SrBaZnN2 (space group #107) | HSE | calculated smallest valence-to-conduction band gap at the same k-point 1.579 eV
Ti2Mo (space group #139) | PET-OMat-S (machine-learned potential) | atomic volume 16.6 Å^3/atom
Sn3GeTe4 (space group P3m1) | r²SCAN+rVV10 | D(E) averaged from about 0.4 eV below to about 0.4 eV above E_F 0.121 states/eV per atom | highest Γ-point phonon frequency of the simulation cell 185.9 cm⁻¹ | energy relative to the composition-weighted average of GeTe and SnTe in their P3m1 forms 5.581 meV atom⁻¹
Li2CaCl2Br2 (space group Cmmm) | GGA-PBEsol (remark: without LO-TO splitting) | ω_max(Γ) 316 cm⁻¹
Cd4SO3 (space group #186) | GGA-PBEsol | density 6.074 g/cm³ | average distance from each atom to its closest neighbor 2.239 Å | a 7.461 Å | c 6.008 Å | average bond length from S to its 4 closest atoms 2.496 Å | average bond length from O to its 4 closest atoms 2.210 Å
Rh5Cd (space group #123) | r²SCAN | atomic volume 14.5 Å^3/atom
RhZn2Al (space group #119) | GGA-PBEsol | bulk modulus B_0 154 GPa
TiNBr (space group #166), uniaxial [11-20] strain of -3%, laterally clamped | MACE-MPA-0+D3(BJ) (machine-learned potential) (remark: without LO-TO splitting) | ω_max(Γ) 551 cm⁻¹